{"formula": "trigonal ZrBe2Si2", "sg": "P-3m1", "xc": "r²SCAN", "magnetization M [μB per atom]": 0.0}
{"formula": "hexagonal Sc2WB6", "sg": "P6_3/mmc", "xc": "GGA-PBE", "formation energy per atom [eV/atom]": -0.8}
{"formula": "Cs2CaScBr6", "sg": "R3m", "xc": "HSE06", "theoretical energy band gap [eV]": 1.4}
{"formula": "AgFeSe2", "sg": "Pmc21", "xc": "r²SCAN", "site magnetic moment (max.) [μ_B]": 3.44, "saturation magnetisation μ_0M_s [T]": 0.00, "energy gain of the FM state over the most stable alternative spin configuration [meV per magnetic atom]": -436.8}
{"formula": "ZrMn2 Laves phase", "case": "without spin polarization", "xc": "r²SCAN", "ρ [g cm⁻³]": 7.95, "cohesive energy per atom [eV/atom]": 3.91, "DOS at the Fermi level [per eV per atom]": 1.32}
{"formula": "monoclinic Tl4BaSnTe4", "sg": "P2/m", "xc": "HSE06", "theoretical minimum direct energy gap [eV]": 1.12}
{"formula": "orthorhombic GeAsSe", "sg": "Pnna", "xc": "HSEsol", "magnetization M [μB per atom]": 0.0}
{"formula": "hexagonal Cs2PbF6", "sg": "P6_3mc", "xc": "HSE06", "theoretical energy band gap [eV]": 5.8}